Calculated properties

amorphous form of InGaZnO₄, O atom (bonded to 2 Ga and 1 Zn; 3.14 Å from the defect) at interstitial H (charge -1; as a hydroxyl; nearest metals Zn at 2.3 Å, In at 2.4 Å, Zn at 2.4 Å, Zn at 2.5 Å and Zn at 2.8 Å) by HSE06 on r2SCAN geometries (remark: such values missed their lab check; a learned potential made the glass; it may ionize in a larger cell; metals trap two of the electrons, and in HSE06 such forms are almost never as stable as charge +1; includes a lasting rearrangement of the glass) → quadrupole coupling C_Q of ¹⁷O 4.38 MHz
a-In–Ga–Zn–O with cation ratio In:Ga:Zn = 2:1:1, O atom (neighbours Zn at 2.05 Å (which has 4 O), In at 2.15 Å (6 O), In at 2.17 Å (6 O), In at 2.20 Å (3 O); 3.39 Å from the defect) at an O vacancy (charge 0; the missing O was bonded to 1 In and 2 Ga; nearest metals In at 1.5 Å, Ga at 1.7 Å, Ga at 2.8 Å, Zn at 3.2 Å and Zn at 3.3 Å) by HSE06 on r2SCAN geometries (remark: such values missed their lab check; a learned potential made the glass) → quadrupole coupling C_Q of ¹⁷O 2.83 MHz, field-gradient asymmetry η 0.68